{"compound": "ZnGaON (010)", "space_group": "Pmc2_1, no. 26", "system": "top layer O, then Ga", "method": "DFT (r2SCAN)", "specific surface energy [J/m^2]": 1.3}
{"compound": "BiScS3 (10-2)", "space_group": "P2_1/m, no. 11", "system": "top layer S (out of ScS), then BiS, Sc (out of ScS) and S", "method": "r2SCAN+rVV10", "specific surface energy [J/m^2]": 0.5}
{"compound": "Bi2In2Te5 (10-10)", "space_group": "P-3m1, no. 164", "system": "top layer Te (out of BiTe2), then BiTe (out of BiTe2) and In2Te", "method": "r2SCAN+rVV10", "specific surface energy [J/m^2]": 0.5}
{"compound": "V10Mn", "space_group": "C2/m", "system": "(20-1) surface, ending in V over V, V, V, V and Mn", "method": "DFT (r2SCAN)", "specific surface energy [J/m^2]": 2.5}
{"compound": "Cr3Si-type Mo3Al (110)", "system": "top layer a half layer of Al, then Mo", "method": "DFT (r2SCAN)", "specific surface energy [J/m^2]": 3.0}
{"compound": "pyrite-type zinc disulfide (110)", "system": "top layer S, then Zn2S2", "method": "DFT (r2SCAN)", "specific surface energy [J/m^2]": 0.6}
{"compound": "Nb5Te4", "space_group": "I4/m", "system": "(310) surface, ending in Te over Nb, Te and Nb", "method": "DFT (r2SCAN)", "specific surface energy [J/m^2]": 0.4}
{"compound": "Ca2GaRuO6", "space_group": "P21/c", "system": "(10-1) surface, ending in 2 O over O", "method": "DFT (r2SCAN)", "specific surface energy [J/m^2]": 1.4}